DFT results

Task: estimate the HSE06 result for AuZr4 (I4/mmm).
Answer: E_form -0.22 eV/atom

Q: What does RPA@r2SCAN give for ordered AlW0.5Mo0.5 (Fm-3m)?
A: The E_form is 0.24 eV/atom.

Task: estimate the r2SCAN result for Ni3CuRh2 (Cmmm).
Answer: E_form 0.11 eV/atom

Q: What does r2SCAN give for Sr4SnTe5 (R-3m)?
A: The E_form is -1.66 eV/atom.